Computed values

Formula & Case & Method & Remark & Segregation energy from the fifth atomic layer to the top atomic layer (a site that bears an adatom) (negative if favourable) [eV] & Segregation energy from the fifth atomic layer to the top atomic layer (a threefold site) (negative if favourable) [eV] & Segregation energy from the fifth atomic layer to the third atomic layer (negative if favourable) [eV] \\
\hline
Al-adatom-stabilized clean AlN(000-1)-(2×2) surface & neutral Sb atom on N's site, slab model with a 1.00 nm² lateral cell & HSE06-D3(BJ)//r2SCAN+rVV10 & r2SCAN+rVV10 missed its lab check; includes a rearrangement of the surface & -5.82 & -4.98 & -2.58 \\